DFT results

Formula; Space group; Theory; Shortest Al–neighbor distance in the first coordination shell [Å]; d_max from Al to its first coordination shell [Å]
ordered Ta0.5Nb0.5Al3; C2/m; PBEsol; 2.702; 2.869
In3Al3As2Sb4; Cm; PBE; 2.585; 2.784
InGaAl2O6; Cm; PBEsol; 1.784; 2.085
GaAlO3; Cm; PBE; 1.791; 2.027
aluminium tantalate; C2/m; PBE; 1.840; 2.006
YSc2AlN4; Cm; r2SCAN; 2.023; 2.166
In3Al3Sb3PAs2; Cm; PBEsol; 2.412; 2.689
AsAl2BN4; Cm; PBEsol; 1.851; 1.929
AlBN2; Cm; PBEsol; 1.858; 2.109
ordered Sc0.5Al0.5N; C2/m; PBEsol; 2.052; 2.178
CuAl2B6; C2/m; PBEsol; 2.325; 2.402
Al2Cu; C2/m; r2SCAN; 2.596; 2.847